Computed values

formula & symmetry & system & functional & remark & result \\
\hline
cobalt phosphosulfide (CoPS) & Pmn2$_{1}$ & - & TM & doubtful: the gap is so narrow that the bands may be inverted & hole mass (harmonic mean over directions) 0.371 m_e \\
Pt$_{5}$NiSi$_{3}$ & Amm2 & - & r2SCAN meta-GGA & - & energy of formation -0.66 eV per atom \\
SrCaMgAsSb & Cmc2$_{1}$ & - & DFT (PBEsol) & doubtful & static permittivity 16.4 \\
AlNb$_{2}$C$_{2}$ & Immm & with the lattice vectors of ZrNb$_{2}$C$_{2}$ & HSE06 hybrid DFT & - & density of states within about 0.2 eV of the Fermi level 0.392 states/eV per atom \\